Formula; Case; Functional; Remark; Infrared intensity (per cell, field normal to the surface) [km/mol]
alpha-cristobalite SiO2 (101) surface carrying 4.9 × 10¹⁴ NH2/cm²; "band of the rock of CH3 bonded to Si (mixed with the antisymmetric Si-C stretch of CH3 bonded to Si; the 3rd highest in wavenumber of 3 such; 2 modes per cell) at the reacting site after the step N-H* + SiMe3(NMe2) → N-SiMe3* + HNMe2, cell area 1.6 nm²"; rev-vdW-DF2; "not checked against measurements; one of several forms of this termination; the product may have lower forms"; 3.1